Calculated properties

When Ti₄Ag [#139] (fixed AgAl₄ cell) is calculated with DFT-PBEsol, the frequency of the lowest Γ-point optical mode (negative values denote imaginary frequencies) is 102.5 cm^-1.

We ran SevenNet-0 (machine-learned potential) on MnIn [P6/mmm] and found that its frequency of the lowest Γ-point optical mode (negative values denote imaginary frequencies) is 43.54 cm^-1.

We ran DFT-PBEsol on AgPtZn₂ [#123] and found that its frequency of the lowest Γ-point optical mode (negative values denote imaginary frequencies) is -32.28 cm^-1.

When HfSc₂N [#71] (under biaxial strain of -2.4% in the (001) plane) is calculated with DFT (r2SCAN), the frequency of the lowest Γ-point optical mode (negative values denote imaginary frequencies) is 159.5 cm^-1.

When V₂MoC₂ [#166] is calculated with DFT (r2SCAN), the frequency of the lowest Γ-point optical mode (negative values denote imaginary frequencies) is 164.5 cm^-1.

When AgAu₅ [#65] (uniaxial strain ∥ [010]: +1%) is calculated with DFT-PBEsol, the frequency of the lowest Γ-point optical mode (negative values denote imaginary frequencies) is 64.78 cm^-1.

When PNO [#24] ([100] axis strained by +1.6%, remaining dimensions unchanged) is calculated with r²SCAN+D4, the frequency of the lowest Γ-point optical mode (negative values denote imaginary frequencies) is 228.3 cm^-1, the average ε∞ is 3.047 and the directionally averaged long-wavelength refractive index is 1.746.

We ran PET-MAD-S 1.6 (machine-learned potential) on Cs₂RbAs [#225] and found that its frequency of the lowest Γ-point optical mode (negative values denote imaginary frequencies) is 43.55 cm^-1.

When Te₂Se [#186] ([11̄00] axis strained by +3%, remaining dimensions unchanged) is calculated with HSE06+D3, the frequency of the lowest Γ-point optical mode (negative values denote imaginary frequencies) is 12.61 cm^-1.

When MgCaNa₂As₂ [#115] is calculated with DFT-PBEsol, the frequency of the lowest Γ-point optical mode (negative values denote imaginary frequencies) is 19.74 cm^-1.

When VAg₃SSe₃ [#160] is calculated with DFT (LDA), the frequency of the lowest Γ-point optical mode (negative values denote imaginary frequencies) is 29.45 cm^-1.

When Mg₂Te₃O [#4] is calculated with DFT-PBEsol, the frequency of the lowest Γ-point optical mode (negative values denote imaginary frequencies) is 42.38 cm^-1.

When Li₂NaCsTe₂ [#99] is calculated with PET-OMat-S (machine-learned potential), the frequency of the lowest Γ-point optical mode (negative values denote imaginary frequencies) is 49.50 cm^-1.

When NaCs₂SbSe₄ [#121] is calculated with DFT (r2SCAN), the frequency of the lowest Γ-point optical mode (negative values denote imaginary frequencies) is 35.55 cm^-1, the average ε∞ is 4.174, the directionally averaged long-wavelength refractive index is 2.043 and the birefringence n∥ − n⊥ relative to the optic axis is 0.011.

We ran hybrid DFT (HSE06) on Ru₂LaSiAs [#107] (+1% (001) biaxial strain, out-of-plane dimension fixed) and found that its frequency of the lowest Γ-point optical mode (negative values denote imaginary frequencies) is 115.0 cm^-1.

We ran hybrid DFT (HSE06) on B19 IrW and found that its frequency of the lowest Γ-point optical mode (negative values denote imaginary frequencies) is 74.86 cm^-1.

When ZrCuAuZn [F-43m] is calculated with DFT-PBEsol, the frequency of the lowest Γ-point optical mode (negative values denote imaginary frequencies) is 104.4 cm^-1.

We ran PET-OMat-S (machine-learned potential) on GaHg₃Ba₂ [#25] (remark: doubtful: it relaxed to a cell whose proportions differ from the given one's by over 8%) and found that its frequency of the lowest Γ-point optical mode (negative values denote imaginary frequencies) is 32.60 cm^-1.

We ran hybrid DFT (HSE06) on PtZn2Al [P63/mmc] and found that its frequency of the lowest Γ-point optical mode (negative values denote imaginary frequencies) is 58.11 cm^-1.

We ran GFN1-xTB (tight binding) on Si4Ge3Sn [Cm] (-3% biaxial strain in the (001) plane) and found that its frequency of the lowest Γ-point optical mode (negative values denote imaginary frequencies) is -30.18 cm^-1.

When CdSnPb₂Se₄ [#6] (fixed Pb₂SnZnSe₄ cell) is calculated with DFT-PBEsol, the frequency of the lowest Γ-point optical mode (negative values denote imaginary frequencies) is 18.08 cm^-1.

When Mo₂WC₃ [#38] is calculated with PET-OMat-S (machine-learned potential), the frequency of the lowest Γ-point optical mode (negative values denote imaginary frequencies) is 158.6 cm^-1.

When BiInS₃ [#12] is calculated with DFT (LDA), the frequency of the lowest Γ-point optical mode (negative values denote imaginary frequencies) is 17.56 cm^-1.

We ran DFT-PBEsol on HfTaMo4 [Cmmm] and found that its frequency of the lowest Γ-point optical mode (negative values denote imaginary frequencies) is 140.8 cm^-1, its electron-phonon coupling strength λ is 0.222 and its conduction-electron mean free path at 300 K is 17.29 nm.